First-principles data

compound  space group  system  method  remark  result
MgCdZn4O6  Cm  -  HSE06 hybrid DFT  -  O-site bond length averaged over the 4 nearest neighbours 2.022 angstrom
Lu2NO  No. 74  -  SevenNet-l3i5 (machine-learned potential)  -  transverse sound velocity vt of the polycrystalline aggregate 2.794 km s⁻¹; ΘD (elastic) 394.3 K
CoTi2Si2  No. 127  -  DFT (PBEsol)  -  C33 292.3 GPa; C44 141.1 GPa; Voigt-Reuss-Hill Poisson ratio ν_VRH 0.225; polycrystalline longitudinal sound velocity 8.100 km s⁻¹; transverse sound velocity vt of the polycrystalline aggregate 4.824 km s⁻¹; ΘD (elastic) 668.9 K
CuAg2PCl6  R3  -  r2SCAN+D3(BJ)  -  mass per unit volume 2.820 g cm⁻³; average distance from each atom to its closest neighbor 2.175 angstrom; unit-cell edge length a 6.872 angstrom; Cu-site bond length averaged over the 3 nearest neighbours 2.202 angstrom
CdAg2SiS3Te  No. 6  -  PET-OMat-S (machine-learned potential)  -  shear modulus (VRH average) 14.56 GPa; isotropic Young's modulus in the Voigt–Reuss–Hill (VRH) scheme 39.44 GPa; highest Gamma-point phonon wavenumber of the calculated cell 513.5 1/cm; total energy with respect to the Cm-ordered phase 3.775 meV/atom; Voigt-Reuss-Hill Poisson ratio ν_VRH 0.354; polycrystalline longitudinal sound velocity 3.663 km s⁻¹
AlNiPt2Co2  No. 12  -  r2SCAN meta-GGA  doubtful: the cells may be in different spin or electronic states, so their differences needn't come from the stated change  D(E) averaged from about 0.2 eV below to about 0.2 eV above EF 0.821 states/eV per atom; spin polarization P close to the Fermi level -59.03 %; largest on-site spin moment 1.871 μ_B
NaGe6  No. 63  -  AM05  doubtful: it includes the strain energy of another functional's geometry  formation enthalpy 0.00 eV atom⁻¹
Zn4Sr3Si2  No. 12  (001) plane strained biaxially by +2.25%  HSE06 hybrid DFT  -  D(E) averaged from about 0.2 eV below to about 0.2 eV above EF 0.349 states/eV per atom
Cu5NiRh4  No. 156  -  DFT (PBEsol)  -  formation enthalpy 0.08 eV atom⁻¹
ordered Hf0.2Ti0.8S2  No. 164  (0001) plane strained biaxially by -1.5%  vdW-DF-cx  -  D(E) averaged from about 0.4 eV below to about 0.4 eV above EF 0.206 states/eV per atom
Pb2ZrSnO6  Pmm2  -  r2SCAN meta-GGA  -  electron effective mass m* 0.35 m₀
Hf2Ge  I4/mcm  -  rMS-RPBEl  -  D(E) averaged from about 0.2 eV below to about 0.2 eV above EF 0.404 states/eV per atom